Simulation summary

Within optPBE-vdW, La6SeSO6 [R3] (remark: doubtful: it includes the strain energy of another functional's geometry) is found to have a ΔH_mix relative to La3SO3 (R-3) and La3SeO3 (R-3) of 2.720 meV atom⁻¹.